Computed values

clean W(110) vs. a-Si$_3$N$_4$ bearing 4.3 NH$_2$/nm² and 4.3 NH/nm², initial uptake of methoxo(methyl)bis(methylcyclopentadienyl)hafnium after the inhibitor acetic acid (100 Pa; a layer with a one-molecule gap in each cell wherever it stays), under 10 Pa of precursor; transition-state theory on rev-vdW-DF2//r²SCAN+rVV10 (no better than guessing on published processes) (remark: this method missed its lab check on sticking probabilities; first steps on ideal surfaces, not a film's selectivity; one patch of a glass that a learned potential made; the slab has a lower form; this approach missed its lab check on selectivity; uptake on Si3N4 may be too low; uptake on W(110) is rough); log10 of the W(110)/Si$_3$N$_4$ uptake rate ratio at 150 °C: -7.2; log10 of the W(110)/Si$_3$N$_4$ uptake rate ratio at 250 °C: -5.8; log10 of the W(110)/Si$_3$N$_4$ uptake rate ratio at 350 °C: -4.8